Sc<sub>5</sub>MnCu<sub>4</sub>(101) surface (P4/mmm, no. 123), 12.5 Å thick layer
functional: r2SCAN
total magnetic moment per atom: 0.28 μB/atom

ScZr<sub>8</sub> (I4/mmm, no. 139)
functional: PBEsol
remark: without LO-TO splitting
top zone-centre optical mode: 197 1/cm

SrCaRuH<sub>6</sub> (F-43m, no. 216)
functional: rMS-RPBEl
volume per atom: 11.7 Å³/atom

WPd<sub>4</sub>(001) surface (I4/m, no. 87), 9.6 Å thick layer
functional: HSE06
work function: 4.87 eV

Y5Ir3 (P63/mcm), Lu substituting for Y (14-fold site), 1 in 20
functional: r2SCAN
substitution energy: -0.23 eV

Mn2Cr3AlS8 (R-3m), neutral Al-on-Mn antisite, 28-atom cell
functional: MS-B86bl
net spin magnetization integrated over the cell: 3.926 μB
largest single-site spin moment (m<sub>max</sub>): 4.284 μB

TlCuF3 (I4/mcm)
functional: PBEsol+DMFT
largest long-lived d-shell local moment in the paramagnetic state: 0.956 μB
maximum instantaneous local moment of a d shell: 0.981 μB

NiAgCu<sub>2</sub> (P4/mmm, no. 123), neutral Ni-on-Cu antisite, supercell of 32 atoms
functional: BLYP
N(E) within ~0.4 eV of E<sub>F</sub>: 0.758 states/eV per atom

Hf<sub>2</sub>TiNbSi<sub>8</sub> (Pm, no. 6), neutral Hf-on-Si antisite (site 1 of 8), pure-element reservoirs, 24-atom supercell
functional: PBEsol
ΔE<sub>f</sub>: 1.64 eV

Ta<sub>3</sub>InB<sub>2</sub> (P6<sub>3</sub>/mmc, no. 194), substitutional Mo impurity at the Ta site (3-fold site), 1 out of 18
functional: r2SCAN
N(E) within ~0.4 eV of E<sub>F</sub>: 0.289 states/eV per atom

ordered AlP<sub>0.875</sub>As<sub>0.125</sub> (Amm2, no. 38), neutral vacancy on the P sublattice (site 2 of 5), supercell of 32 atoms
functional: r2SCAN
mean outward relaxation of the nearest neighbours around the defect: -0.154 Å
maximum host-atom displacement: 0.170 Å

RhCo3Ni2 (P3m1), (11-20) surface, 6.3 Å film
functional: r2SCAN
total magnetic moment per atom: 1.40 μB/atom